## Ba₃Sc₂F₁₂ (P4/mbm)
DFT (r2SCAN) results
electron density of states mass: 8.6 m_e
effective density of conduction states at 300 K: 6.3e+20 per cm³
distance to the next conduction band: 0.00 eV
hole mass: 8.0 m_e
hole density of states mass: 6.5 m_e
effective density of valence states at 300 K: 4.1e+20 per cm³

## RaNb₂O₆ (P2₁/c)
DFT (r2SCAN) results
electron density of states mass: 2.8 m_e
effective density of conduction states at 300 K: 1.1e+20 per cm³
distance to the next conduction band: 0.03 eV
hole mass: 2.4 m_e
hole density of states mass: 4.3 m_e
effective density of valence states at 300 K: 2.2e+20 per cm³